Calculated properties

r2SCAN meta-GGA run on TmPdAs [Pnma] finished: avg. Bader charge (Tm) = 1.67 e, avg. Bader charge (Pd) = -0.55 e, avg. Bader charge (As) = -1.12 e
r2SCAN meta-GGA run on W2Ru5ZnB2 [P4/mbm, tetragonal] finished: avg. Bader charge (W) = 0.93 e, avg. Bader charge (Ru) = -0.38 e, avg. Bader charge (Zn) = 0.27 e, avg. Bader charge (B) = -0.13 e
r2SCAN meta-GGA run on Ba2InIrO6 [C2/m] finished: avg. Bader charge (Ba) = 1.61 e, avg. Bader charge (In) = 1.96 e, avg. Bader charge (Ir) = 2.01 e, avg. Bader charge (O) = -1.20 e
r2SCAN meta-GGA run on BaLuHO2 [P3221, trigonal] finished: avg. Bader charge (Ba) = 1.53 e, avg. Bader charge (Lu) = 2.07 e, avg. Bader charge (O) = -1.44 e, avg. Bader charge (H) = -0.71 e
r²SCAN+rVV10 run on Y4SiTeSe2 [P2/m, monoclinic] finished: avg. Bader charge (Y) = 1.71 e, avg. Bader charge (Si) = -2.21 e, avg. Bader charge (Te) = -1.48 e, avg. Bader charge (Se) = -1.57 e
r2SCAN meta-GGA run on Hf2NiPdCu2Ga2 [P-4m2] finished: avg. Bader charge (Hf) = 1.59 e, avg. Bader charge (Ni) = -0.88 e, avg. Bader charge (Pd) = -1.15 e, avg. Bader charge (Cu) = -0.50 e, avg. Bader charge (Ga) = -0.08 e
r2SCAN meta-GGA run on BaAg2ZrF8 [P2/m, monoclinic] finished: avg. Bader charge (Ag) = 0.80 e, avg. Bader charge (Ba) = 1.73 e, avg. Bader charge (Zr) = 2.88 e, avg. Bader charge (F) = -0.78 e
r²SCAN+U run on Na2CoGaO4 [R-3m, rhombohedral] finished: avg. Bader charge (Na) = 0.86 e, avg. Bader charge (Co) = 1.46 e, avg. Bader charge (Ga) = 1.96 e, avg. Bader charge (O) = -1.28 e
r2SCAN meta-GGA run on Mg2TaIr3 [Cmmm, orthorhombic] finished: avg. Bader charge (Mg) = 1.62 e, avg. Bader charge (Ta) = 1.70 e, avg. Bader charge (Ir) = -1.65 e
r²SCAN+U run on MgVBO4 [Cmcm, orthorhombic] finished: avg. Bader charge (Mg) = 1.76 e, avg. Bader charge (V) = 1.95 e, avg. Bader charge (B) = 2.42 e, avg. Bader charge (O) = -1.53 e
r2SCAN meta-GGA run on Na2PbP4O12 [P4/nbm, tetragonal] finished: avg. Bader charge (Na) = 0.91 e, avg. Bader charge (Pb) = 1.60 e, avg. Bader charge (P) = 3.85 e, avg. Bader charge (O) = -1.57 e
r²SCAN+rVV10 run on TlPdTe [C2/m, monoclinic] finished: avg. Bader charge (Tl) = 0.38 e, avg. Bader charge (Pd) = -0.27 e, avg. Bader charge (Te) = -0.11 e
r2SCAN meta-GGA run on FeNi3Pd12 [P4/mmm, tetragonal] finished: avg. Bader charge (Fe) = 0.86 e, avg. Bader charge (Ni) = 0.35 e, avg. Bader charge (Pd) = -0.16 e
r2SCAN meta-GGA run on ZnGa [P4/mmm] finished: avg. Bader charge (Zn) = 0.09 e, avg. Bader charge (Ga) = -0.09 e
r2SCAN meta-GGA run on Nd4Rh4Ge3 [C2/c] finished: avg. Bader charge (Nd) = 1.46 e, avg. Bader charge (Rh) = -1.07 e, avg. Bader charge (Ge) = -0.52 e
r²SCAN+rVV10 run on LiSeH·H2O [C2/m, monoclinic] finished: avg. Bader charge (Li) = 0.90 e, avg. Bader charge (O) = -1.32 e, avg. Bader charge (H) = 0.36 e, avg. Bader charge (Se) = -0.67 e
r²SCAN+rVV10 run on UAt4 [C2/m, monoclinic] finished: avg. Bader charge (U) = 1.83 e, avg. Bader charge (At) = -0.46 e
r2SCAN meta-GGA run on FePd2Te2 [Ibam, orthorhombic] finished: avg. Bader charge (Fe) = 0.47 e, avg. Bader charge (Pd) = -0.19 e, avg. Bader charge (Te) = -0.05 e
r2SCAN meta-GGA run on Li4RhIn [P21/m, monoclinic] finished: avg. Bader charge (Li) = 0.84 e, avg. Bader charge (Rh) = -2.14 e, avg. Bader charge (In) = -1.22 e
r2SCAN meta-GGA run on La2SeSF2 [P4mm, tetragonal] finished: avg. Bader charge (La) = 2.07 e, avg. Bader charge (Se) = -1.19 e, avg. Bader charge (S) = -1.28 e, avg. Bader charge (F) = -0.84 e
r2SCAN meta-GGA run on CuAl3 [Pnma, orthorhombic] finished: avg. Bader charge (Cu) = -3.07 e, avg. Bader charge (Al) = 1.02 e
r²SCAN+rVV10 run on Rb4Ba2SnP4 [Cc, monoclinic] finished: avg. Bader charge (Rb) = 0.72 e, avg. Bader charge (Ba) = 1.33 e, avg. Bader charge (Sn) = 0.80 e, avg. Bader charge (P) = -1.58 e
r2SCAN meta-GGA run on Hf6ZnAl [P4/mmm] finished: avg. Bader charge (Hf) = 0.35 e, avg. Bader charge (Zn) = -1.18 e, avg. Bader charge (Al) = -0.94 e
r2SCAN meta-GGA run on BaLaF5 [C2/c, monoclinic] finished: avg. Bader charge (Ba) = 1.74 e, avg. Bader charge (La) = 2.36 e, avg. Bader charge (F) = -0.82 e
r2SCAN meta-GGA run on Mg6Rh5In [Immm, orthorhombic] finished: avg. Bader charge (Mg) = 1.58 e, avg. Bader charge (Rh) = -1.79 e, avg. Bader charge (In) = -0.52 e
r²SCAN+U run on Bi2CoRuO8 [Cmmm, orthorhombic] finished: avg. Bader charge (Bi) = 2.49 e, avg. Bader charge (Co) = 1.50 e, avg. Bader charge (Ru) = 2.04 e, avg. Bader charge (O) = -1.07 e
r2SCAN meta-GGA run on Mg3Zn9Ga2 [Immm] finished: avg. Bader charge (Mg) = 1.58 e, avg. Bader charge (Zn) = -0.43 e, avg. Bader charge (Ga) = -0.41 e
r²SCAN+U run on Cr4OF11 [P1, triclinic] finished: avg. Bader charge (Cr) = 2.11 e, avg. Bader charge (O) = -0.80 e, avg. Bader charge (F) = -0.69 e
r2SCAN meta-GGA run on MgRhIr2 [Imma] finished: avg. Bader charge (Mg) = 1.62 e, avg. Bader charge (Rh) = -0.43 e, avg. Bader charge (Ir) = -0.59 e
r2SCAN meta-GGA run on BaRuIrB2 [I-4m2] finished: avg. Bader charge (Ba) = 1.31 e, avg. Bader charge (Ru) = -0.24 e, avg. Bader charge (Ir) = -0.73 e, avg. Bader charge (B) = -0.17 e
r2SCAN meta-GGA run on SnTa3S6 [P63/mcm, hexagonal] finished: avg. Bader charge (Sn) = 1.18 e, avg. Bader charge (Ta) = 1.71 e, avg. Bader charge (S) = -1.05 e
r2SCAN meta-GGA run on HfNbMo4 [F-43m, cubic] finished: avg. Bader charge (Hf) = 1.48 e, avg. Bader charge (Nb) = 0.83 e, avg. Bader charge (Mo) = -0.58 e